Computed values

DFT (r2SCAN) run on low-density a-InGaZnO4 (ρ = 4.75 g/cm³), O atom (bonded to 1 In, 1 Ga and 1 Zn; 2.16 Å from the defect) at interstitial H (charge +1; as a hydroxyl; nearest metals Ga at 2.4 Å, Zn at 2.5 Å, Zn at 2.7 Å, Zn at 2.7 Å and Zn at 3.2 Å) (remark: not checked against measurements; a learned potential made the glass; without the cell's charged background, about 0.2 eV higher per unit of positive charge; with the core hole its sign may differ) finished: initial-state ΔBE(O 1s) vs. the O mean in the defect-free film = -0.04 eV, initial-state chemical shift of the O 1s XPS binding energy from the same atom's defect-free value = 0.30 eV
DFT (r2SCAN) run on amorphous In-Ga-Zn-O (In:Ga:Zn = 5:1:6), O atom (bonded to 2 In and 1 Ga; 3.66 Å from the defect) at an O vacancy (charge +2; the missing O was bonded to 2 In and 1 Zn; nearest metals Zn at 2.1 Å, In at 2.4 Å, In at 2.4 Å, Zn at 3.0 Å and In at 3.3 Å) (remark: not checked against measurements; a learned potential made the glass; includes a lasting rearrangement of the glass; without the cell's charged background, about 0.2 eV higher per unit of positive charge; with the core hole its sign may differ) finished: initial-state ΔBE(O 1s) vs. the O mean in the defect-free film = 0.36 eV, initial-state chemical shift of the O 1s XPS binding energy from the same atom's defect-free value = 0.11 eV